Task: estimate the DFT (PBEsol) result for NbTi5C6 (space group #164) (ε_[0001] = +1.5%, uniaxial) (remark: without LO-TO splitting).
Answer: top zone-centre optical mode 717 cm^-1